First-principles data

SrZn2O3 (Immm); DFT-HSE06; total (electronic + ionic) dielectric constant 24.3
K2MgSnTe4 (I-42m); DFT-HSE06; average volume per atom 35.0 Å³/atom
SrTeO4 (strontium tellurate) (Pbcn); DFT-HSE06; calculated electronic band gap 4.36 eV
Hf9W4As (P63/mmc); r2SCAN, for the best-conducting or the mean polarisation (remark: above a zero of ε1 at 0.55 eV that is too damped to count); lowest plasmon energy ħω_p (highest-conductivity or averaged polarization) 20.24 eV
Pd5B2 (C2/c); DFT-r2SCAN; resistivity ρ at 300 K 19.2 μΩ-cm; vs experimental value: resistivity 26 μΩ cm (293 K)
Mn3Co4Ga (114) surface (I4/mmm); DFT-r2SCAN; vacuum work function 4.52 eV
Zn2GeSiP4 (I-4); DFT-r2SCAN; largest eigenvalue of κ_lat (r2SCAN, phonon BTE, T = 300 K) 31.36 W/(m K)
Fe14CoSi (Cmmm), (010) surface; DFT-r2SCAN; γ_surf 2.51 J m-2
YCo2Ge2 (I4/mmm); DFT-PBEsol; net spin moment 0.00 μB per atom
NaPH2 (sodium dihydrogen phosphide) (C2/c); Boltzmann equation in r2SCAN+rVV10; average phonon broadening relative to mode frequency at 300 K from the BTE with the r2SCAN functional 44.10 %
Ag6ZnIn2 (Cmcm); DFT-r2SCAN; average volume per atom 18.0 Å³/atom
Ag2O3 (disilver trioxide) (Fdd2), (010) surface; DFT-r2SCAN (remark: may be polar); γ_surf 0.91 J m-2
Ti3C2N (Immm); phonons alone in r2SCAN, at 300 K; r2SCAN electron mean free path at 300 K, including any spin-orbit correction 9.1 nm; resistivity due to electron-phonon scattering at 300 K 13.25 μΩ-cm
spodumene (LiAlSi2O6); DFT-r2SCAN; heat of formation -3.03 eV atom⁻¹; vs experimental value: formation enthalpy -3055 kJ/mol (α-spodumene)
LaNbSi3 (P6_3/mmc); DFT-PBEsol; average volume per atom 19.0 Å³/atom
rosiaite-type calcium metaantimonate (11-22) surface; DFT-r2SCAN; γ_surf 1.17 J m-2
Ba3Ge2N2 (P2_1/m); r2SCAN+rVV10; net spin moment 0.00 μB per atom
Ta3NbV4O20 (Pm); r2SCAN+rVV10; heat of formation -2.81 eV atom⁻¹
La5AsS4 (I4/mmm); phonons alone in r2SCAN, at 300 K; electronic mean free path ℓ at T = 300 K calculated with r²SCAN 7.6 nm
ZrTi3N4 (Cmmm); DFT-r2SCAN; net spin moment 0.00 μB per atom
L21 Ru2FeSi; DFT-PBEsol; heat of formation -0.35 eV atom⁻¹
Mn3Pd20P6 (Fm-3m); DFT-r2SCAN; heat of formation -0.52 eV atom⁻¹
AgInSeS (I212121), temperature: 300, mass of: S, mass: 79.0; Boltzmann equation in the hybrid HSE06, with S's mass set to 79; κC/(κP + κC) at T = 300 K (phonon BTE, HSE06, mass substitution on one element) 8.59 %; 4ph share of the total scattering rate of heat-carrying phonons at 300 K (HSE06 phonon BTE, mass substitution on one element) 28.9 %; MFP above which phonons carry half of the heat at 300 K (HSE06 Boltzmann transport, mass of one element altered) 57.6 nm; κ_lat(300 K) along the a axis from the BTE with HSE06 force constants and mass substitution on one element 1.05 W/(m K); κph,b (300 K, HSE06 BTE, modified mass for one atomic species) 1.38 W/(m K); κph parallel to c at 300 K from the Peierls–Boltzmann equation at the HSE06 level, with one element assigned a different mass 1.42 W/(m K)
MnNi5 (Cmmm); r2SCAN, with independent particles; film extinction coefficient at 365 nm 3.21; optical constant n of the film at a wavelength of 365 nm 1.86
CsV3O6(SeO3)2 (P63); r2SCAN+U (remark: without LO-TO splitting); highest-frequency Γ mode without LO–TO splitting 972 cm⁻¹
Cd4Te3Se (Pmm2); DFT-r2SCAN; electronic contribution to the dielectric constant from r2SCAN 7.32
Tb3Co2Ge4 (C2/m); DFT-r2SCAN (remark: 4f moments left out); maximum atomic magnetic moment μ_max 1.22 Bohr magnetons; spontaneous magnetization 0.00 T; spin polarization ratio at the Fermi energy (absolute value) 0.00 %; min(E_non-FM) − EFM -24 meV per magnetic atom
Ba2LuBiO6 (R-3); DFT-r2SCAN; density 8.09 g/cm3; formation energy with respect to competing phases -98 meV per atom; atomisation energy per atom 5.45 eV atom⁻¹
Sr2HfO4 (P4_2/ncm); an optimally tuned hybrid (PBE-based, with a spin-orbit correction); calculated energy difference ΔEg between the smallest direct and fundamental band gaps using the optimally tuned (OT) hybrid 0.04 eV
Na12Hg (Im-3); Meep, on r2SCAN; WGP ER (λ = 248 nm) -19.1 dB; TM transmittance of the wire-grid polarizer at 248 nm 1 %
MgFeGe2O6 (C2/c); r2SCAN+U; shear modulus 63 GPa; Young's modulus E 161 GPa
CuGaTeO6 (P42nm); r2SCAN+U; density 6.38 g/cm3; formation energy with respect to competing phases 53 meV per atom